First-principles data

KBS$_2$ (10$\bar{1}$1) (space group R$\bar{3}$c) (10.7-Å-thick slab) was studied in DFT (LDA), where its E$_{vac}$ − E$_{CBM}$ equals 3.0 eV.

Within WC, a 2D form of ZrS$_2$Br$_2$ is found to have an E$_{vac}$ − E$_{CBM}$ of 4.6 eV.

ScBN$_2$ (11$\bar{2}$0) (space group P3m1) (6.1-Å-thick slab) was studied in HLE17, where its E$_{vac}$ − E$_{CBM}$ equals 2.0 eV.

Rb$_2$TiCl$_4$Br$_2$ (100) (space group I4/mmm) (14.3-Å-thick slab) was studied in DFT (LDA), where its E$_{vac}$ − E$_{CBM}$ equals 4.9 eV.

ScCuOS (11$\bar{2}$0) (space group R$\bar{3}$m) (5.4-Å-thick slab) was studied in HISS, where its E$_{vac}$ − E$_{CBM}$ equals 2.8 eV.

Within DFT-PBEsol, the (010) face of imiterite (Ag$_2$HgS$_2$) (3.9-Å-thick slab) is found to have an E$_{vac}$ − E$_{CBM}$ of 4.1 eV.

A 2D form of In$_8$Te$_2$Se$_3$S$_3$ (space group Cm) (number of layers: 2) was studied in rVV10 (remark: doubtful), where its E$_{vac}$ − E$_{CBM}$ equals 4.7 eV.

The (11-20) surface of GaAl3As2Sb2 (space group P3m1) (10.4 Å film) was studied in LAK, where its E$_{vac}$ − E$_{CBM}$ equals 3.7 eV.

BeZnTe$_2$ (010) (space group Pna2$_1$) (16.5-Å-thick slab) was studied in HSE12, where its E$_{vac}$ − E$_{CBM}$ equals 2.8 eV.

Within N12, ordered Rb$_{0.8}$K$_{0.2}$I (001) (space group I4/mmm) (18.1-Å-thick slab) is found to have an E$_{vac}$ − E$_{CBM}$ of 1.5 eV.

Within revTPSS, a Br substitutional on I in a sheet of AcPtI (25% Br substitution) (remark: doubtful) is found to have an E$_{vac}$ − E$_{CBM}$ of 4.1 eV.

Cd$_4$ZnS$_4$Te (100) (space group I$\bar{4}$m2) (4.1-Å-thick slab) was studied in DFT-r2SCAN, where its E$_{vac}$ − E$_{CBM}$ equals 3.6 eV.